Computed values

W$_4$Cr$_3$ in #12
functional: MACE-MPA-0 (machine-learned potential)
remark: without LO-TO splitting
highest-frequency Γ mode without LO–TO splitting: 263 cm-1